crystal	system	functional	remark	ionization energy [eV]
AlCuTe₂	two-dimensional (2D) nanosheet, +3% uniaxial strain in its plane, at right angles to a shortest lattice vector	DFT-PBEsol	-	4.51
Nb₄SiTe₄	two-dimensional (2D) nanosheet	DFT-PBEsol	-	4.80
Sn2SSe	sheet	revTPSS	doubtful: the k-points may have missed a band edge, or a crossing of bands	4.49
CdF₂	two-dimensional (2D) nanosheet, +3.2% uniaxial strain along a shortest lattice vector	DFT-r2SCAN	-	9.06
ZnPb2O3	sheet	DFT (LDA)	-	4.25
Sb₄Se₃Te₃	two-dimensional (2D) nanosheet, +1.5% biaxial strain in its plane	rSCAN	-	5.40
InS	two-dimensional (2D) nanosheet, on the lattice of InSe	DFT (LDA)	-	6.34
Mo2S3Se	sheet, +1% biaxial strain in its plane	DFT-PBE	doubtful	5.94
W₃MoS₈	two-dimensional (2D) nanosheet	LAK	-	5.95
Pt₃SeS₅	two-dimensional (2D) nanosheet	HSE06@PBE	doubtful	7.01
PTeAsSe₂	two-dimensional (2D) nanosheet	LAK	doubtful: the k-points may have missed a band edge, or a crossing of bands	4.66
Bi₃SbSe₆	two-dimensional (2D) nanosheet	DFT-HSE06	doubtful	6.13
TiSe₂	two-dimensional (2D) nanosheet, on the lattice of SnSe2	DFT-HSE06	-	6.10
As	two-dimensional (2D) nanosheet	DFT-PBEsol	-	4.44
SnGeBi₄Te₈	two-dimensional (2D) nanosheet, +1.5% uniaxial strain in its plane, at right angles to a shortest lattice vector	HSE06@PBE	-	5.21
BiSb₃Se₆	two-dimensional (2D) nanosheet	DFT-PBEsol	-	5.49